Computed values

Cu(111) bonded to ZrO2(210) (polar orthorhombic hafnia structure); r²SCAN+rVV10 (remark: this method failed a lab check: a work of adhesion's change between two substrates); separation work 1.06 J/m2; work of adhesion W_ad (at most 2γ_metal) 1.06 J/m2; wetting angle 115 deg; vs measured: Cu on ZrO2: work of adhesion = 0.65 J/m² (liquid metal)